r2SCAN run on amorphous Ga-Zn mixed oxide with a molar Ga-to-Zn ratio of 5:1, Ga atom (bonded to 5 O; 2.39 Å from the defect) at interstitial H (charge +1; as a hydroxyl; nearest metals Ga at 2.3 Å, Ga at 2.4 Å, Zn at 2.4 Å, Ga at 2.7 Å and Ga at 2.8 Å) (remark: not checked against measurements; a learned potential made the glass; without the cell's charged background, about 0.2 eV higher per unit of positive charge; with the core hole its sign may differ) finished: Ga 1s XPS binding energy shift (initial-state approximation) referenced to the mean of all Ga sites in the defect-free film = 0.04 eV, initial-state ΔBE(Ga 1s) vs. the same atom without the defect = -0.03 eV
r2SCAN run on Co at the coincidence interface of Cu(111) with N-terminated TiN(111), one solute atom per 0.66 nm², matched at 4:3 surface cells, rotated by 30°, TiN strained by -2.4% and -2.4% (remark: not checked against measurements; an idealized interface, with no sites tried inside the TiN) finished: minimum segregation energy over all sites, relative to a substitutional site in bulk Cu (negative if bound) = -0.29 eV
HSE06 on r²SCAN geometries run on amorphous Ga-Zn oxide (Ga:Zn = 1:2), O atom (bonded to 4 Zn; 3.15 Å from the defect) at an O vacancy holding two H (charge +2; as one H on metal and a hydroxyl; the missing O was bonded to 2 Ga and 1 Zn; nearest metals Ga at 1.8 Å, Ga at 1.9 Å, Zn at 2.3 Å, Zn at 2.7 Å and Zn at 3.6 Å) (remark: such values missed their lab check; a learned potential made the glass) finished: ¹⁷O quadrupolar coupling constant C_Q = -1.92 MHz
LDA on PBEsol geometries run on Ru2Al3 (space group I4/mmm, No. 139), vacancies created by randomly removing Al atoms, 20% of Al sites, equivalent to 12.0 per 100 total lattice sites (remark: the lattice partly rebuilt itself on relaxing; a cell changed shape, which a film might not allow; not fully relaxed) finished: electronic density of states at the Fermi energy, N(EF) = 0.55 states/(eV atom)
r²SCAN with semicore states run on a-InGaZnO (In:Ga:Zn = 3:1:2), pristine structure (remark: such values missed their lab check; a learned potential made the glass) finished: mean size of the quadrupole coupling C_Q of ⁶⁷Zn (highest of 7 quenched samples) = 24.9 MHz, scatter (1σ) of the mean size of the quadrupole coupling C_Q of ⁶⁷Zn (over 7 quenched samples) = 2.0 MHz, mean size of the quadrupole coupling C_Q of ⁷¹Ga (mean over 7 quenched samples) = 16.8 MHz, mean size of the quadrupole coupling C_Q of ⁷¹Ga (lowest of 7 quenched samples) = 13.8 MHz, mean size of the quadrupole coupling C_Q of ⁷¹Ga (highest of 7 quenched samples) = 19.3 MHz, scatter (1σ) of the mean size of the quadrupole coupling C_Q of ⁷¹Ga (over 7 quenched samples) = 2.0 MHz
r2SCAN run on Ir (iridium) (space group Fm-3m, No. 225), manganese on the iridium sublattice at the γus configuration for (111) slip by 1/6[11-2] (remark: not checked against measurements) finished: segregation energy at the site closest to the fault plane (negative = bound) = -0.101 eV, change in fault energy per 1% of sites, estimated for a dilute random solid solution = -6.5 mJ/m²
r2SCAN run on a-InGaZnO4 obtained at a quenching rate of 270 K ps⁻¹, O atom (bonded to 2 In and 1 Ga; 3.37 Å from the defect) at interstitial H (charge +1; as a hydroxyl; nearest metals Ga at 2.4 Å, Ga at 2.6 Å, In at 2.7 Å, In at 2.8 Å and Ga at 2.9 Å) (remark: such values missed their lab check; a learned potential made the glass) finished: ¹⁷O quadrupolar coupling constant C_Q = 3.02 MHz, asymmetry ηQ of the quadrupole coupling tensor = 0.66
PBEsol + Boltzmann transport with a constant relaxation time run on IrIn2 (space group Fddd, No. 70), structure optimized with r2SCAN, axes chosen so that c > b > a (remark: the same calculation in r2SCAN missed its lab check on Hall coefficients for a constant mean free path) finished: ordinary RH (B ∥ a, B → 0, 295 K) = -1.41 ×10⁻¹⁰ m³/C, ordinary RH (B ∥ b, B → 0, 295 K) = 3.10 ×10⁻¹⁰ m³/C, ordinary Hall coefficient R0 in the low-field limit (T = 295 K, H ∥ c, negative for electrons) = 1.28 ×10⁻¹⁰ m³/C, 295 K ordinary Hall coeff. (low field, avg. over directions, − for electrons, + for holes) = 0.993 ×10⁻¹⁰ m³/C
PBEsol on HSE06 geometries run on alpha-quartz SiO2 (space group P3221), Ir on Si's site, charge 0, spin 3/2, about C1 symmetry, nucleus: O with 1 Si at 1.61 Å and 1 Ir at 1.84 Å, 1.84 Å from the atom with the most spin finished: ¹⁷O hyperfine coupling (Axx + Ayy + Azz)/3 = -5.19 MHz, anisotropic ¹⁷O hyperfine coupling constant b (A∥ = a + 2b) = 7.38 MHz, oxygen-17 quadrupole coupling constant (QCC) = -4.69 MHz, Voronoi spin population of the atom = 0.294 electrons
r2SCAN run on amorphous In-Zn mixed oxide with a molar In-to-Zn ratio of 2:1, O atom (bonded to 3 In and 1 Zn; 3.05 Å from the defect) at an O vacancy (charge 0; the missing O was bonded to 3 In; nearest metals In at 1.6 Å, In at 2.0 Å, In at 2.3 Å, In at 3.6 Å and In at 3.6 Å) (remark: such values missed their lab check; a learned potential made the glass; it may ionize in a larger cell) finished: ¹⁷O quadrupolar coupling constant C_Q = -2.88 MHz, asymmetry ηQ of the quadrupole coupling tensor = 0.49
PBEsol run on iron-doped Hf0.5Zr0.5O2 in the polar Pca2_1 phase, Fe on 18.8% of cation sites with compensating V_O on 4.69% of O sites, fully relaxed, one Hf13Zr13Fe6O61 SQS, uniform shift-across (SA) switching path through Pbcm, O passing through the cation planes (remark: not checked against measurements; an electronic state is unsure) finished: ferroelectric switching energy barrier = 129.0 meV per formula unit, energy of the switched state referenced to the as-built state, dopants staying on the same sites = 32.8 meV per formula unit, Ps along c (ΔP/2) = 72.9 μC cm⁻²
PBEsol run on Sc-substituted wurtzite GaN (25% cation-site substitution), (0001) film, +1% epitaxial strain, one Ga36Sc12N48 SQS supercell, single-domain state (remark: not checked against measurements) finished: e33 = 1.77 C m⁻², e31 = -0.45 C m⁻², e15 = -0.21 C m⁻², effective thin-film piezoelectric coefficient e31,f = -1.29 C m⁻²
r²SCAN-D4//ωB97X-D3(BJ) run on the gas-phase dissociative ionization e⁻ + MoCpBr2 → MoBr2⁺ + Cp + 2 e⁻ (remark: not checked against measurements) finished: thermochemical onset at 0 K = 12.01 eV
r²SCAN with HSE06 band edges run on 3C-silicon carbide (space group #216), manganese at the carbon position (remark: such peaks were too low in GaN; this method missed its lab check on levels) finished: emission peak energy for radiative hole capture in charge state +1 = 0.76 eV
HSE06 on r²SCAN geometries run on amorphous In-Zn oxide (In:Zn = 1:1), O atom (bonded to 1 In and 2 Zn; 2.82 Å from the defect) at an O vacancy holding one H (charge -1; as H on metal; the missing O was bonded to 2 In and 1 Zn; nearest metals In at 1.9 Å, Zn at 2.1 Å, In at 2.2 Å, In at 3.2 Å and Zn at 3.6 Å) (remark: such values missed their lab check; a learned potential made the glass; the structure isn't a minimum in HSE06; it may ionize in a larger cell; metals trap two of the electrons, and in HSE06 such forms are almost never as stable as charge +1) finished: ¹⁷O quadrupolar coupling constant C_Q = 4.50 MHz
LAK + defect scattering theory run on RhAl (rhodium aluminide) (space group Pm-3m, No. 221), off-center substitutional H at the Al site (remark: not checked against measurements; may not be converged with the cell's size) finished: dilute-limit defect resistivity per at.% = 4.05 μΩ cm per at.%